Computed values

rSCAN gives Sr substituting for Ba in BaHfCCl [R3m] (14.3% Sr) a D(E) averaged from about 0.4 eV below to about 0.4 eV above EF of 0.342 states/eV per atom.
PBE+D3(BJ) gives Va_Ga^{0} (next to 3 N) in Ga4N2PAs [P3m1] (calculated in a cell of 32 atoms) a D(E) averaged from about 0.4 eV below to about 0.4 eV above EF of 0.229 states/eV per atom.
r²SCAN gives Va_Te^{0} (site 2 of 6) in BiSb3Te6 [Cm] (calculated in a cell of 30 atoms) a D(E) averaged from about 0.4 eV below to about 0.4 eV above EF of 0.118 states/eV per atom.
GGA-PBE gives CaLaSn [P63/mmc] a D(E) averaged from about 0.4 eV below to about 0.4 eV above EF of 0.759 states/eV per atom.
AM05 gives ZrNb3C2N2 [P3m1] a D(E) averaged from about 0.4 eV below to about 0.4 eV above EF of 0.372 states/eV per atom.
r²SCAN gives Zr_Nb^{0} in ZrNbF6 [Fm-3m] (calculated in a cell of 32 atoms) a D(E) averaged from about 0.4 eV below to about 0.4 eV above EF of 0.764 states/eV per atom.
GGA-PBE gives Zn substituting for Al in Cu3Al [Pmmn] (12.5% Zn) a D(E) averaged from about 0.4 eV below to about 0.4 eV above EF of 0.317 states/eV per atom.
r2SCAN+D3(BJ) predicts that romarchite (SnO) (at a (001) biaxial strain of +0.5%) has a D(E) averaged from about 0.4 eV below to about 0.4 eV above EF of 0.029 states/eV per atom.
r²SCAN gives TaC [P63mc] a D(E) averaged from about 0.4 eV below to about 0.4 eV above EF of 0.382 states/eV per atom.
GGA-PBEsol gives Cd substituting for Al (next to 8 Al and 4 Cu) in Cu2Al3 [I4/mmm] (1 in 15) a D(E) averaged from about 0.4 eV below to about 0.4 eV above EF of 0.337 states/eV per atom.
GGA-PBEsol gives a neutral Co-on-Ag antisite (next to 7 Ag, 3 Co and 2 Cu) in CoAg2Cu [Cm] (24-atom cell) a D(E) averaged from about 0.4 eV below to about 0.4 eV above EF of 0.946 states/eV per atom, a spin polarization P close to the Fermi level of -67.02 %, a cell spin magnetic moment of 11.66 μB and a maximum site-projected spin moment of 1.755 μB.
rev-vdW-DF2 predicts that Al_Si in YRu2Si2 [I4/mmm] (substitution level 1/10) has a D(E) averaged from about 0.4 eV below to about 0.4 eV above EF of 0.509 states/eV per atom.
r²SCAN predicts that Va_Hf^{0} in HfCoNiSi2 [C2/m] (calculated in a cell of 30 atoms) has a D(E) averaged from about 0.4 eV below to about 0.4 eV above EF of 0.575 states/eV per atom.
LDA gives FeCoSn2 [P6/mmm] a D(E) averaged from about 0.4 eV below to about 0.4 eV above EF of 1.002 states/eV per atom, a spin polarization P close to the Fermi level of -20.37 % and a maximum site-projected spin moment of 1.749 μB.
rev-vdW-DF2 gives As_Ge in A15 Nb3Ge (substitution level 1/8) (remark: doubtful) a D(E) averaged from about 0.4 eV below to about 0.4 eV above EF of 0.984 states/eV per atom.
optB88-vdW gives Ta2Pt2S5ClSe2 [P3m1] (far pair) (remark: doubtful: the cells may differ in a second way, such as a distortion that only some of them made, so their differences needn't come from the stated change) a D(E) averaged from about 0.4 eV below to about 0.4 eV above EF of 0.420 states/eV per atom.
GGA-PBE gives P substituting for O in RuO2 [P42/mnm] (1 in 16) a D(E) averaged from about 0.4 eV below to about 0.4 eV above EF of 0.653 states/eV per atom.
LDA gives As_S (site 2 of 3) in TaMoS3Se [P3m1] (dopant: As, 8.33%) (remark: doubtful) a D(E) averaged from about 0.4 eV below to about 0.4 eV above EF of 0.452 states/eV per atom.
WC gives In_Cd in Ti2CdPb [Pmmm] (substitution level 1/8) a D(E) averaged from about 0.4 eV below to about 0.4 eV above EF of 0.920 states/eV per atom.
r²SCAN gives Sb_Si in WSiC2 [R3m] (substitution level 1/7) a D(E) averaged from about 0.4 eV below to about 0.4 eV above EF of 0.410 states/eV per atom.
LDA gives A15 V3Co a D(E) averaged from about 0.4 eV below to about 0.4 eV above EF of 0.990 states/eV per atom.
GGA-PBE predicts that CoNiCu4 [R-3m] has a D(E) averaged from about 0.4 eV below to about 0.4 eV above EF of 1.049 states/eV per atom, a spin polarization P close to the Fermi level of -43.88 % and a maximum site-projected spin moment of 1.621 μB.
WC predicts that C40 TaGe2 has a D(E) averaged from about 0.4 eV below to about 0.4 eV above EF of 0.322 states/eV per atom.
GGA-PBE gives SnGe2 [P3m1] a D(E) averaged from about 0.4 eV below to about 0.4 eV above EF of 0.084 states/eV per atom.